amorphous In-Ga oxide (In:Ga = 2:1), O atom (bonded to 2 In and 1 Ga; to 3 In and 1 Ga without the defect; 3.53 Å from the defect) at interstitial H (charge -1; as a hydroxyl; nearest metals Ga at 2.5 Å, In at 2.6 Å, In at 2.7 Å, Ga at 2.8 Å and In at 3.5 Å)
functional: LAK on r2SCAN geometries
remark: such values missed their lab check; a learned potential made the glass; it may ionize in a larger cell; metals trap two of the electrons, and in HSE06 such forms are almost never as stable as charge +1
quadrupole coupling C_Q of ¹⁷O: 5.19 MHz

aqueous oxidation of the Ge-Ge bond of Ge(OGeH3)3-GeH3 (a cluster model of germanium under its native oxide) by HO2⁻, 3 further explicit waters, etchant at 1 mol/L, multistep oxidation
functional: B3LYP-D4/C-PCM
remark: this method missed its lab check; ωB97M-V's barriers for Ge and SiGe are far above those from measured etch rates
Gibbs energy rise at 25 °C (between the two points that set ωB97M-V's barrier): 60.2 kJ/mol

low quartz (silica), tin-hafnium pair (Sn$_{\mathrm{Si}}$–Hf$_{\mathrm{Si}}$), charge -1, spin 1/2, about C1 symmetry, nucleus: Si with 4 O at 1.59 to 1.64 Å, 3.03 Å from the atom with the most spin
functional: r2SCAN on HSE06 geometries
remark: a lower, rearranged state exists
net spin on the atom (in its Voronoi cell): 0.002 electrons

4H-SiC (space group P6₃mc) with 0.781% of the C atoms replaced by Bi (3.8×10²⁰ cm⁻³), periodic array of neutral dopants, site beside 4 Si (hexagonal), at the undoped r2SCAN lattice, site symmetry 3m, no spin-orbit coupling
functional: r²SCAN
remark: not checked against measurements; another form is close in energy, and other methods may prefer it; its carriers are neither clearly free nor bound
theoretical mean energy of the minority-spin impurity band in the gap (above the valence band edge): 0.27 eV
theoretical bottom of the minority-spin impurity band in the gap (above the valence band edge): 0.07 eV
theoretical top of the minority-spin impurity band in the gap (above the valence band edge): 0.59 eV
filling of the minority-spin impurity band in the gap: 100 %
share on Bi of the minority-spin impurity band in the gap: 26 %
share on Bi's neighbors of the minority-spin impurity band in the gap: 13 %

reaction SiCl$_{4}$* → SiCl$_{3}$* + Cl* on Si-terminated TaSi$_{2}$(10$\bar{1}$2) precovered with 7.9 Cl per nm², 1.53 nm² cell
functional: r2SCAN+rVV10//rev-vdW-DF2
remark: the same calculation in rev-vdW-DF2 missed its lab check on clean surfaces' barriers; the surface itself rearranges; the layer rearranges into a lower form than its reference; the layer has a lower arrangement that the search missed; the barrier may be too high, as the path starts above the reactants' lowest state; counts from the reactant's rearranged layer; the top may be too high, as its layer is in a higher form than the reactant's; may include a further rebuilding of the surface; DFT didn't follow the whole path
activation barrier from the adsorbed reactant: 2.50 eV

GaP (F-43m) with Si on 6.25% of the P sites (1.5×10²¹ cm⁻³), periodic array of neutral dopants, at the undoped r2SCAN lattice, no spin-orbit coupling
functional: LAK on r2SCAN geometries
remark: not checked against measurements
shift on doping of the lowest level into which the valence band edge splits: -0.725 eV
spectral weight of the lowest level into which the valence band edge splits: 12 %
shift on doping of the second-lowest level into which the valence band edge splits: 0.287 eV
spectral weight of the second-lowest level into which the valence band edge splits: 87 %

one additional F atom incorporated in an amorphous TaC matrix, in one cell, at the most stable site, with nearby atoms Ta 2.20, Ta 2.20, Ta 2.21 Å away
functional: r²SCAN
remark: a most stable site has a host atom moved to another place, and a lower one may have been missed; a learned potential made the glass
vibrational frequency of F in the fixed host (lowest of three modes): 157 cm⁻¹
vibrational frequency of F in the fixed host (middle of three modes): 313 cm⁻¹
vibrational frequency of F in the fixed host (highest of three modes): 423 cm⁻¹

aqueous [Sn(C3H4N2)2(H2O)3]²⁺, roughly square pyramidal, singlet, ligand bound by 2 ring N, protonated at ring N ×2; ligand, in any protonation state: pyrazole
functional: B3LYP-D4/C-PCM with no outer waters
highest harmonic wavenumber: 3844 cm-1

the reaction Ir(C2H4)2(acac)* → Ir(CH3C(O)CC(CH3)O)(C2H4)2* + H* on Ir(211) precovered with 6.6 CH3 per nm², 1.82 nm² cell, acac: acetylacetonate
functional: rev-vdW-DF2
remark: this method missed its lab check on clean surfaces' barriers; the barrier may be far too high, as the path may not begin at the reactant's lowest pose; DFT didn't follow the whole path
activation barrier from the adsorbed reactant: 1.53 eV
energy of the transition state relative to the gas-phase reactant: 0.78 eV

reaction Co(iPr-dad)2* → Co(CH3CH(CH3)NCHCNCH(CH3)CH3)(iPr-dad)* + H* on Si-terminated CoSi2(111) precovered with 6.1 H per nm², 1.49 nm² cell, iPr-dad: 1,4-diisopropyl-1,4-diazabutadiene
functional: harmonic transition-state theory on rev-vdW-DF2
remark: this method missed its lab check on clean surfaces' barriers; may be too fast, as any rise to the separated fragments isn't counted
log10 of the forward rate constant in s⁻¹ (200 °C): 2.0
log10 of the forward rate constant in s⁻¹ (300 °C): 3.8
log10 of the forward rate constant in s⁻¹ (400 °C): 5.1

Al(C$_{2}$H$_{5}$)$_{2}$F(ads) on RuAl(110) with Al/Ru termination
functional: r2SCAN+rVV10//rev-vdW-DF2
remark: the same calculation in rev-vdW-DF2 missed its lab check on binding energies; the slab's lower magnetic state isn't used
harmonic free energy of adsorption at 10 Pa (200 °C): -0.90 eV
harmonic free energy of adsorption at 10 Pa (300 °C): -0.60 eV
harmonic free energy of adsorption at 10 Pa (400 °C): -0.30 eV

amorphous-phase InGaZnO$_{4}$, In atom (bonded to 5 O; 3.80 Å from the defect) at interstitial H (charge +1; as a hydroxyl; nearest metals Ga at 2.5 Å, Ga at 2.5 Å, In at 2.8 Å, In at 2.8 Å and Ga at 3.2 Å)
functional: HSE06 on r2SCAN geometries
remark: such values missed their lab check, which had only other elements; a learned potential made the glass; includes a lasting rearrangement of the glass; the sign means little, as η is near 1
quadrupole coupling C_Q of ¹¹⁵In: -139 MHz

amorphous InGaZnO_x (In/Ga/Zn molar ratio 4/2/3), O atom (neighbours Zn at 1.90 Å (which has 4 O), Zn at 1.95 Å (4 O), In at 2.00 Å (4 O); 2.76 Å from the defect) at an O vacancy holding one H (charge 0; as H on metal; the missing O was bonded to 3 In; nearest metals In at 2.0 Å, In at 2.0 Å, In at 2.3 Å, Zn at 2.8 Å and Zn at 3.0 Å)
functional: LAK on r2SCAN geometries
remark: not checked against measurements; a learned potential made the glass; it may ionize in a larger cell; this form is never the stable one in HSE06
isotropic ¹⁷O hyperfine coupling: -31.9 MHz
principal ¹⁷O hyperfine value (smallest in size): -18.7 MHz
principal ¹⁷O hyperfine value (middle in size): -18.8 MHz
principal ¹⁷O hyperfine value (largest in size): -58.1 MHz

neutral Ge–Si bond hydrolysis in GeH$_{2}$F–SiH$_{3}$ (SiGe cluster model) in water, 3 further explicit waters, in pure water, direct path with no adduct
functional: LC-ωPBE-D3(BJ)/SMD//B3LYP-D4
remark: this method missed its lab check
Gibbs energy of the reactant complex relative to the separated reactants (25 °C): 19.0 kJ/mol
Gibbs energy of the transition state relative to the separated reactants (Ge-O forms, Ge-Si breaks and 3 H transfers, 25 °C): 171.5 kJ/mol
Gibbs energy of the product complex relative to the separated reactants (25 °C): -0.1 kJ/mol

thermal ALD of TiSi2 on Si/Ti-terminated C54-TiSi2(131) (axes a < b < c) from TiCpCl3, then Si3H8, doses: 10 Pa for 2 s then 100 Pa for 10 s, with 5 s purges
functional: a mean-field microkinetic model on rev-vdW-DF2 (worse than guessing on published processes)
remark: this model missed its lab check; the model has no sink for the precursor's carbon, so any that stays limits growth; saturation is unsure, as dense layers rebuild the surface; no growth of TiSi2, with solid SiC favoured; that may be false, as this functional puts deposition too far uphill
net Si growth per cycle (100 °C): 0.00 atoms/nm²
net Ti growth per cycle (100 °C): 0.00 atoms/nm²
net Si growth per cycle (200 °C): 0.00 atoms/nm²
net Ti growth per cycle (200 °C): 0.00 atoms/nm²
net Si growth per cycle (300 °C): 0.00 atoms/nm²
net Ti growth per cycle (300 °C): 0.00 atoms/nm²

the reaction Rh(cod)(Cp)* + O* → Rh(Cp)* + cyclo[CH(O)CH2CH2CHCHCH2CH2CH]* on Rh(111) precovered with 5.1 O per nm², 1.57 nm² cell, cod: 1,5-cyclooctadiene
functional: harmonic transition-state theory on rev-vdW-DF2
remark: this method missed its lab check on clean surfaces' barriers; the barrier may be too high, as the path starts above the reactants' lowest state; only an estimate, as no saddle converged; may be too fast, as any rise to the separated fragments isn't counted
log10 of the forward rate constant in s⁻¹ (200 °C, per site at unit coverages): -19.5
log10 of the forward rate constant in s⁻¹ (300 °C, per site at unit coverages): -13.9
log10 of the forward rate constant in s⁻¹ (400 °C, per site at unit coverages): -9.9